monoclinic RbKCdBr4 [P2_1/m] / r²SCAN+rVV10 / magnitude of e²qQ/h at the K site: 1.24 MHz / highest K NQR frequency: 0.695 MHz / electric field gradient (EFG) Vzz at cadmium nuclei: 2.88 ×10²¹ V/m² / EFG asymmetry parameter η at the Cd site: 0.32
LiMn(CO3)2 [P-1] / r²SCAN+U / magnitude of e²qQ/h at the Mn site: 33.5 MHz / highest Mn NQR frequency: 10.0 MHz / electric field gradient (EFG) Vzz at carbon nuclei: 2.88 ×10²¹ V/m² / EFG asymmetry parameter η at the C site: 0.31